First-principles data

amorphous In-Ga-Zn oxide (In:Ga:Zn = 5:1:6), O atom (bonded to 3 In and 1 Zn; 3.21 Å from the defect) at an O vacancy (charge +2; the missing O was bonded to 1 In and 3 Zn; nearest metals Zn at 2.2 Å, In at 2.3 Å, Zn at 2.3 Å, Zn at 2.9 Å and Zn at 3.7 Å); DFT-r2SCAN (remark: such values missed their lab check; a learned potential made the glass; includes a lasting rearrangement of the glass); ¹⁷O C_Q: -1.37 MHz; EFG tensor asymmetry: 0.46
amorphous indium-zinc oxide (1:3 In:Zn), O atom (neighbours Zn at 1.97 Å (which has 4 O), Zn at 1.98 Å (3 O), Zn at 2.07 Å (4 O), In at 2.31 Å (5 O); 2.62 Å from the defect) at an O vacancy holding one H (charge +1; as H on metal; the missing O was bonded to 2 In and 2 Zn; nearest metals Zn at 1.9 Å, Zn at 2.2 Å, In at 2.4 Å, In at 2.4 Å and Zn at 3.1 Å); DFT-r2SCAN (remark: such values missed their lab check; a learned potential made the glass); ¹⁷O C_Q: 1.83 MHz; EFG tensor asymmetry: 0.64
amorphous gallium-zinc oxide (1:1 Ga:Zn), O atom (bonded to 2 Ga and 2 Zn; to 2 Ga and 1 Zn without the defect; 2.81 Å from the defect) at an O vacancy (charge +2; the missing O was bonded to 4 Zn; nearest metals Zn at 1.8 Å, Zn at 2.1 Å, Zn at 2.4 Å, Zn at 2.5 Å and Ga at 3.0 Å); DFT-r2SCAN (remark: such values missed their lab check; a learned potential made the glass); ¹⁷O C_Q: 4.24 MHz; EFG tensor asymmetry: 0.43
amorphous indium-gallium oxide (1:5 In:Ga), O atom (bonded to 4 Ga; to 3 Ga without the defect; 3.55 Å from the defect) at interstitial H (charge -1; as a hydroxyl; nearest metals Ga at 2.4 Å, Ga at 2.6 Å, Ga at 2.7 Å, Ga at 2.7 Å and Ga at 2.8 Å); HSE06 on r2SCAN geometries (remark: such values missed their lab check; a learned potential made the glass; metals trap two of the electrons, and in HSE06 such forms are almost never as stable as charge +1); ¹⁷O C_Q: -2.76 MHz
amorphous In-Ga-Zn oxide (In:Ga:Zn = 10:1:1), O atom (bonded to 3 In; 3.73 Å from the defect) at an O vacancy (charge +2; the missing O was bonded to 4 In; nearest metals In at 2.1 Å, In at 2.4 Å, In at 2.4 Å, In at 2.7 Å and In at 3.6 Å); LAK on r2SCAN geometries (remark: such values missed their lab check; a learned potential made the glass); ¹⁷O C_Q: 5.16 MHz
amorphous In-Ga-Zn-O (In:Ga:Zn = 1:3:2), O atom (bonded to 2 In and 2 Ga at 1.86 to 2.38 Å), non-defective cell, melt-quench realization 8; HSE06 on r2SCAN geometries (remark: such values missed their lab check; a learned potential made the glass); ¹⁷O C_Q: 3.80 MHz
amorphous In-Zn oxide (In:Zn = 1:5), O atom (neighbours Zn at 2.00 Å (which has 4 O), Zn at 2.00 Å (3 O), Zn at 2.14 Å (4 O), In at 2.22 Å (6 O); 3.25 Å from the defect) at an O vacancy (charge 0; the missing O was bonded to 4 Zn; nearest metals Zn at 1.6 Å, Zn at 1.8 Å, Zn at 1.8 Å, Zn at 2.2 Å and Zn at 2.7 Å); LAK on r2SCAN geometries (remark: such values missed their lab check; a learned potential made the glass; it may ionize in a larger cell); ¹⁷O C_Q: 0.81 MHz; EFG tensor asymmetry: 0.36
amorphous In-Ga-Zn oxide (In:Ga:Zn = 2:1:3), O atom (bonded to 2 In and 1 Zn; 3.86 Å from the defect) at interstitial H (charge +1; as a hydroxyl; nearest metals Zn at 2.2 Å, Zn at 2.4 Å, Zn at 2.4 Å, Zn at 2.5 Å and Zn at 3.2 Å); DFT-r2SCAN (remark: such values missed their lab check; a learned potential made the glass; includes a lasting rearrangement of the glass); ¹⁷O C_Q: -2.02 MHz; EFG tensor asymmetry: 0.28
amorphous gallium-zinc oxide (2:1 Ga:Zn), O atom (bonded to 2 Ga and 1 Zn; 2.61 Å from the defect) at interstitial H (charge -1; as H on metal; nearest metals Ga at 1.6 Å, Zn at 2.1 Å, Ga at 2.3 Å, Ga at 2.9 Å and Ga at 3.1 Å); LAK on r2SCAN geometries (remark: such values missed their lab check; a learned potential made the glass; usually not the lowest form at this charge; includes a lasting rearrangement of the glass); ¹⁷O C_Q: 2.79 MHz
amorphous In-Ga-Zn oxide (In:Ga:Zn = 4:1:1), O atom (bonded to 2 In and 1 Ga; 3.09 Å from the defect) at an O vacancy (charge +2; the missing O was bonded to 2 In and 1 Zn; nearest metals In at 2.3 Å, Zn at 2.4 Å, In at 2.6 Å, Zn at 2.9 Å and In at 3.1 Å); LAK on r2SCAN geometries (remark: such values missed their lab check; a learned potential made the glass); ¹⁷O C_Q: 4.46 MHz
amorphous In-Ga-Zn-O (In:Ga:Zn = 1:4:1), O atom (bonded to 1 In, 2 Ga and 1 Zn; 2.72 Å from the defect) at an O vacancy holding one H (charge +1; as H on metal; the missing O was bonded to 3 Ga and 1 Zn; nearest metals Ga at 1.8 Å, Ga at 2.0 Å, Ga at 2.4 Å, Zn at 2.6 Å and Ga at 3.6 Å); LAK on r2SCAN geometries (remark: such values missed their lab check; a learned potential made the glass); ¹⁷O C_Q: -1.99 MHz
amorphous indium-zinc oxide (2:1 In:Zn), O atom (bonded to 4 In; 2.28 Å from the defect) at an O vacancy (charge +2; the missing O was bonded to 4 In; nearest metals In at 2.1 Å, In at 2.3 Å, In at 2.5 Å, In at 2.6 Å and In at 3.3 Å); LAK on r2SCAN geometries (remark: such values missed their lab check; a learned potential made the glass); ¹⁷O C_Q: 2.69 MHz
amorphous In-Ga oxide (In:Ga = 1:2), O atom (bonded to 2 In and 1 Ga; 2.82 Å from the defect) at an O vacancy (charge 0; the missing O was bonded to 1 In and 2 Ga; nearest metals In at 1.7 Å, Ga at 1.8 Å, Ga at 2.8 Å, Ga at 3.1 Å and In at 3.3 Å); HSE06 on r2SCAN geometries (remark: such values missed their lab check; a learned potential made the glass; includes a lasting rearrangement of the glass); ¹⁷O C_Q: 6.55 MHz
amorphous Ga2O3, O atom (bonded to 3 Ga at 1.86 to 1.98 Å), non-defective cell, melt-quench realization 8; HSE06 on r2SCAN geometries (remark: such values missed their lab check; a learned potential made the glass); ¹⁷O C_Q: 4.27 MHz
amorphous indium-gallium oxide (3:1 In:Ga), O atom (bonded to 1 In and 2 Ga at 1.83 to 2.21 Å), non-defective cell, melt-quench realization 6; DFT-r2SCAN (remark: such values missed their lab check; a learned potential made the glass); ¹⁷O C_Q: 5.92 MHz; EFG tensor asymmetry: 0.44
amorphous indium-zinc oxide (1:2 In:Zn), O atom (bonded to 3 In and 1 Zn at 2.05 to 2.28 Å), non-defective cell, melt-quench realization 6; DFT-r2SCAN (remark: such values missed their lab check; a learned potential made the glass); ¹⁷O C_Q: -2.77 MHz; EFG tensor asymmetry: 0.82
amorphous indium-zinc oxide (1:1 In:Zn), O atom (bonded to 1 In and 2 Zn at 1.85 to 2.02 Å), non-defective cell, melt-quench realization 6; DFT-r2SCAN (remark: such values missed their lab check; a learned potential made the glass); ¹⁷O C_Q: 4.88 MHz; EFG tensor asymmetry: 0.12
amorphous indium-gallium oxide (1:1 In:Ga), O atom (bonded to 2 In and 1 Ga at 1.79 to 2.12 Å), non-defective cell, melt-quench realization 5; DFT-r2SCAN (remark: such values missed their lab check; a learned potential made the glass); ¹⁷O C_Q: 5.61 MHz; EFG tensor asymmetry: 0.34
amorphous In-Ga-Zn-O (In:Ga:Zn = 3:2:1), O atom (of a hydroxyl; neighbours Zn at 1.93 Å (which has 4 O), Zn at 1.94 Å (4 O); H at 0.983 Å; 0.98 Å from the defect) at interstitial H (charge +1; as a hydroxyl; nearest metals Zn at 2.4 Å, Ga at 2.5 Å, Zn at 2.5 Å, In at 2.9 Å and In at 3.1 Å); DFT-r2SCAN (remark: such values missed their lab check; a learned potential made the glass); ¹⁷O C_Q: 6.69 MHz; EFG tensor asymmetry: 0.47
amorphous In-Ga-Zn-O (In:Ga:Zn = 2:3:1), O atom (bonded to 1 In, 2 Ga and 1 Zn; to 1 In and 2 Ga without the defect; 3.69 Å from the defect) at interstitial H (charge -1; as a hydroxyl; nearest metals Ga at 2.5 Å, In at 2.7 Å, In at 2.8 Å, In at 3.0 Å and Ga at 3.0 Å); HSE06 on r2SCAN geometries (remark: such values missed their lab check; a learned potential made the glass; it may ionize in a larger cell; metals trap two of the electrons, and in HSE06 such forms are almost never as stable as charge +1); ¹⁷O C_Q: 2.19 MHz
amorphous In-Ga-Zn-O (In:Ga:Zn = 5:1:3), O atom (bonded to 2 In and 2 Zn; 3.69 Å from the defect) at interstitial H (charge -1; as a hydroxyl; nearest metals Ga at 2.3 Å, Zn at 2.4 Å, In at 2.7 Å, Zn at 2.8 Å and In at 2.9 Å); HSE06 on r2SCAN geometries (remark: such values missed their lab check; a learned potential made the glass; it may ionize in a larger cell; metals trap two of the electrons, and in HSE06 such forms are almost never as stable as charge +1; includes a lasting rearrangement of the glass); ¹⁷O C_Q: 2.46 MHz
amorphous InGaZnO4 (cooled at 3 K/ps), O atom (bonded to 2 In and 1 Zn; 2.94 Å from the defect) at an O vacancy with one H 2.4 Å away (charge -1; as H on metal; the missing O was bonded to 2 Ga and 1 Zn; the metals nearest to the vacant site are Zn at 1.4 Å, Ga at 1.4 Å, Ga at 2.0 Å, Zn at 3.4 Å and Zn at 3.7 Å); DFT-r2SCAN (remark: such values missed their lab check; a learned potential made the glass; it may ionize in a larger cell; metals trap two of the electrons, and in HSE06 such forms are almost never as stable as charge +1); ¹⁷O C_Q: 5.99 MHz; EFG tensor asymmetry: 0.32
amorphous In-Ga-Zn-O (In:Ga:Zn = 3:1:2), O atom (bonded to 1 In, 1 Ga and 2 Zn; 3.49 Å from the defect) at interstitial H (charge -1; as a hydroxyl; nearest metals Ga at 2.4 Å, Ga at 2.5 Å, In at 2.6 Å, In at 2.7 Å and Zn at 3.2 Å); DFT-r2SCAN (remark: such values missed their lab check; a learned potential made the glass; it may ionize in a larger cell; metals trap two of the electrons, and in HSE06 such forms are almost never as stable as charge +1; the sign means little, as η is near 1); ¹⁷O C_Q: -3.49 MHz; EFG tensor asymmetry: 0.95
amorphous gallium-zinc oxide (5:1 Ga:Zn), O atom (bonded to 3 Ga; 2.82 Å from the defect) at interstitial H (charge -1; as a hydroxyl; nearest metals Ga at 2.3 Å, Ga at 2.5 Å, Ga at 2.6 Å, Zn at 2.7 Å and Ga at 2.9 Å); LAK on r2SCAN geometries (remark: such values missed their lab check; a learned potential made the glass; metals trap two of the electrons); ¹⁷O C_Q: 4.39 MHz